First-principles data

The (11-20) surface of Zn3InGaO6 in R3m (ending in Zn3InGaO6 over Zn3InGaO6, from the bulk band edges) was studied in DFT-HSE06, where its valence band maximum below the vacuum level equals 6.85 eV.
Sn_Bi in BiMg2O6P in Pnma, orthorhombic was studied in r2SCAN with HSE06 band edges, where its zero-phonon line energy E_ZPL for capture of an electron by the defect with charge 0 equals 2.60 eV, its relaxation energy for electron capture in charge state 0 equals 1.16 eV, its average phonon energy for electron capture in charge state 0 equals 58 meV, its Huang–Rhys factor S (lower bound, electron capture, q = 0) equals 20.2, its classical barrier for electron capture by multiphonon emission at a center of charge 0 equals 0.44 eV and its free-to-bound emission peak (radiative electron capture, initial q = 0) equals 1.44 eV.
Li_Cd in Cd3HgTe4 in P-4m2, tetragonal (crystallographic site 1d, (x, y, z) = (0, 0, 0.5)) was studied in DFT-HSE06, where its acceptor level (0/1−) above E_v equals 0.03 eV and its acceptor level (0/1−) below E_c equals 1.08 eV.
Within r2SCAN with HSE06 band edges, Vac_O in AlGaO3 in R32, rhombohedral (Wyckoff position 9e at (0.71, 0, 0.5)) is found to have a transition level (2+/0) above E_v of 3.10 eV and a transition level (2+/0) below E_c of 2.93 eV.
Within DFT-HSE06, O vacancy in In7GaO12 in C2/c (site 8f at 0.13 0.37 0.04) (remark: further charges may be stable) is found to have a double donor level (2+/1+) above E_v of 2.56 eV, a double donor level (2+/1+) below E_c of 0.10 eV, a donor level (1+/0) above E_v of 2.63 eV and a donor level (1+/0) below E_c of 0.02 eV.
The (1 0 1) surface of Fe2SrAs2 in I4/mmm, tetragonal (outermost layer As, subsurface Fe) was studied in DFT-r2SCAN, where its E_vac − E_F equals 4.59 eV.
Vac_S in GaCd2AgS4 in I-42m, tetragonal was studied in DD-RSH-CAM, where its transition level (2+/0) above E_v equals 1.53 eV and its transition level (2+/0) below E_c equals 1.16 eV.
Within DFT-HSE06, B_C-P_Si in 3C-SiC is found to have an E_bind for Fermi level at the valence band maximum (isolated defects minus complex) of 0.56 eV, an E_bind for Fermi level in the middle of the gap (isolated defects minus complex) of 1.21 eV, an E_bind for Fermi level at the conduction band minimum (isolated defects minus complex) of 1.21 eV and an E_bind for neutral defects (isolated defects minus complex) of 2.77 eV.
Within r2SCAN+rVV10 with HSE06 band edges, Ag_In in In2Ag2SeS3 in C2, monoclinic (remark: further charges may be stable) is found to have a double acceptor level (1−/2−) above E_v of 1.13 eV and a double acceptor level (1−/2−) below E_c of 0.22 eV.
Within DFT-r2SCAN, the (0 0 1) surface of Bi2Y2O7 in P21, monoclinic (outermost layer O, subsurface Bi, O and O and, on the other side, outermost layer O, subsurface Bi) is found to have a surface energy γ̄ (mean of top and bottom surfaces) of 0.70 J m⁻², an E_CBM − E_SS (lowest unoccupied surface state) of 0.27 eV and a mean tensile surface stress averaged over in-plane directions of 2.3 N/m.
The (0 0 1) surface of DyCs2Cl5 in Pnma, orthorhombic (outermost layer Cs, subsurface Cl and 2 Cl, from the bulk band edges) was studied in r2SCAN+rVV10 (remark: 4f levels left out), where its valence band maximum below the vacuum level equals 6.59 eV.
B_Si in spodumene (AlLiSi2O6) was studied in r2SCAN with HSE06 band edges (remark: further charges may be stable), where its unpaired electron number in the q = +2 state equals 1, its unpaired electron number in the q = 0 state equals 1 and its unpaired electron number in the q = -1 state equals 0.00.
Er_i in zircon-type ErPO4 was studied in r2SCAN with HSE06 band edges (remark: 4f levels left out), where its transition level (3+/1+) above E_v equals 4.06 eV, its transition level (3+/1+) below E_c equals 4.03 eV, its transition level (1+/1−) above E_v equals 5.33 eV, its transition level (1+/1−) below E_c equals 2.75 eV, its transition level (1−/3−) above E_v equals 6.62 eV and its transition level (1−/3−) below E_c equals 1.47 eV.
Within r2SCAN with HSE06 band edges, Ge vacancy in orthorhombic ZnGeN2 in Pna21 (remark: further charges may be stable) is found to have a donor level (1+/0) above E_v of 1.68 eV, a donor level (1+/0) below E_c of 1.57 eV, a transition level (0/2−) above E_v of 2.52 eV, a transition level (0/2−) below E_c of 0.73 eV, a triple acceptor level (2−/3−) above E_v of 3.00 eV and a triple acceptor level (2−/3−) below E_c of 0.25 eV.
Within r2SCAN with HSE06 band edges, Li_Sr in Al2CaSr5O8F2 in Fmm2, orthorhombic (Wyckoff position 8d at (0.17, 0, 0.34)) (remark: further charges may be stable) is found to have a 300 K emission peak width (FWHM) for capture of a CBM electron by the 0 charge state of 0.74 eV.
Within r2SCAN with HSE06 band edges, Vac_Si in HgMgSi2P4 in I-4, tetragonal (crystallographic site 2d, (x, y, z) = (0, 0.5, 0.75)) (remark: further charges may be stable) is found to have a 300 K emission peak width (FWHM) for capture of a CBM electron by the +2 charge state of 0.36 eV.
Within r2SCAN with HSE06 band edges, Cu_i in GaF3 in R-3c, rhombohedral (remark: further charges may be stable) is found to have a 300 K emission peak width (FWHM) for capture of a CBM electron by the +2 charge state of 0.81 eV.
Mg_Cu in chalcopyrite AlCuSe2 (under the most favorable growth conditions for the defect) was studied in r2SCAN with HSE06 band edges (remark: further charges may be stable), where its defect formation enthalpy with the Fermi energy at midgap equals 0.75 eV.
P_Si in ZrCaNa2Si2O7F2 in P21/c, monoclinic (4e site, x = 0.1, y = 0.12, z = 0.67, in the growth limit that most favours the defect) was studied in r2SCAN with HSE06 band edges (remark: further charges may be stable), where its defect formation enthalpy with the Fermi energy at midgap equals -0.04 eV.
Within DFT-r2SCAN, B_Mg-N_O in B1 MgO (remark: B_Mg–N_O(+4) has rearranged away from the named sites; B_Mg–N_O(+4) may not be converged) is found to have an E_bind for (B_Mg-N_O)^4+ formed from B_Mg^1+ + N_O^3+ (isolated defects minus complex) of 3.39 eV.
Within DFT-r2SCAN, a single phosphorus impurity atom in ThSi2-type YSi2 in I41/amd, tetragonal (remark: it replaces Si) is found to have a solution energy E_sol at solute saturation of 1.57 eV, a volume change of the host lattice of 0.5 Å³ per solute atom and a strongest impurity–vacancy binding energy (vacancy on a neighbouring site) of 0.31 eV.
The (11-20) surface of MnYBa3S6 in R-3c, rhombohedral (outermost layer 2 Ba, subsurface 2 S) was studied in r2SCAN+rVV10, where its surface formation energy equals 0.65 J m⁻².
The (11-20) surface of NbCu3SeS3 in R3m, rhombohedral (outermost layer half a layer of Cu2S2, subsurface CuNbSeS, from the bulk band edges) was studied in DFT-r2SCAN, where its valence band maximum below the vacuum level equals 4.93 eV.
Within DFT-r2SCAN, the (0 0 1) surface of HfAs2 in Pnma, orthorhombic (outermost layer As, subsurface As) is found to have an E_vac − E_F of 5.47 eV.
Within DFT-HSE06, the (11-20) surface of AlNiLa3S7 in P63, hexagonal (outermost layer La, subsurface La, from the bulk band edges) is found to have a valence band maximum below the vacuum level of 4.69 eV.
Al_B-B_N in hexagonal BN was studied in PBE0 (remark: Al_B–B_N(+3) may not be converged), where its triple donor level (3+/2+) above E_v equals 1.00 eV.
The (20-21) surface of Ga4Pd6La in P-6m2, hexagonal (outermost layer Ga, subsurface Pd2Ga2) was studied in DFT-r2SCAN, where its E_vac − E_F equals 4.18 eV.
Within r2SCAN+rVV10, Li3VO4·8H2O in P1, triclinic is found to have a cell volume per atom of 8.5 Å³/atom.
Se vacancy in Er2MgSe4 in Fd-3m was studied in DFT-HSE06 (remark: further charges may be stable; 4f levels left out), where its transition level (2+/0) above E_v equals 1.99 eV and its transition level (2+/0) below E_c equals 0.19 eV.
K vacancy in KGeO(PO4) in Pna21 (site 4a at 0.11 0.19 0) was studied in r2SCAN with HSE06 band edges (remark: further charges may be stable), where its 300 K emission peak width (FWHM) for capture of a CBM electron by the 0 charge state equals 0.79 eV.
Within DFT-r2SCAN, the (1 1 1) surface of NbO-type WN (outermost layer half a layer of N, subsurface W) is found to have an E_vac − E_F of 5.13 eV. Experimentally, WN (phase not stated) has a work function of 5 eV (capacitor top electrode material).
Zr on Sc's site in Rb2YScTe4 in P2/m was studied in r2SCAN+rVV10 with HSE06 band edges, where its unpaired electron number in the q = +1 state equals 0.00, its unpaired electron number in the q = 0 state equals 1 and its unpaired electron number in the q = -1 state equals 2.